Ge4Ni2Zr3 (space group C2/m, #12), neutral Ge vacancy (V_Ge) (3-fold site), 27-atom cell, from the pure elements by DFT-r2SCAN → formation energy 2.63 eV
CaCl3Rb (space group R3c, #161), neutral Ca-on-Rb antisite defect (Ca_Rb), 40-atom cell, from the pure elements by PET-OMat-S+D3(BJ) (machine-learned potential) → formation energy 0.24 eV
Sb6Se4Te5 (space group P-1), neutral H interstitial, 30-atom cell, from the pure elements by DFT (LDA) (remark: doubtful: it includes the strain energy of another functional's geometry) → formation energy 0.61 eV
Hf2MoPd (space group Fm-3m, #225), neutral Pd-on-Mo antisite defect (Pd_Mo), 32-atom cell, from the pure elements by DFT-HSE06 (remark: doubtful: it includes the strain energy of another functional's geometry) → formation energy -1.19 eV